FrNi2Se3 in R-3m by r²SCAN+rVV10 => cell volume per atom 26 Å^3/atom
La5Zn2 in Ibam by r2SCAN => cell volume per atom 30 Å^3/atom
Rb3Ag4Br9 in R-3m by r²SCAN+rVV10 => cell volume per atom 30 Å^3/atom
GaSBr7 in Pc by r²SCAN+rVV10 => cell volume per atom 32 Å^3/atom